Computed values

Ba2 Ca1 F2 Se2 (P4̄m2, no. 115) by SevenNet-0+D3(BJ) (machine-learned potential) => bulk modulus B 42 GPa
Al5 As4 Bi3 Ga2 (R3m, no. 160) by DFT (r2SCAN) => bulk modulus B 58 GPa
Ca1 Mg1 Si2 Zn1 (I4̄m2, no. 119) by hybrid DFT (HSE06) => bulk modulus B 64 GPa
Sn1 Ta2 (I4/mmm, no. 139) by PET-OMat-S (machine-learned potential) => bulk modulus B 159 GPa
ScAuGa (Imm2) by PET-OMAD-S (machine-learned potential) => bulk modulus B 106 GPa
Pb6 S1 Se6 Sn1 (R3m, no. 160) by MACE-MPA-0 (machine-learned potential) => bulk modulus B 45 GPa
Al5 Ni1 Ta1 Ti1 (P4/mmm, no. 123) by DFT (r2SCAN) => bulk modulus B 134 GPa
Al5 Co2 Pt2 Rh1 (P4/mmm, no. 123) by HISS (remark: doubtful) => bulk modulus B 172 GPa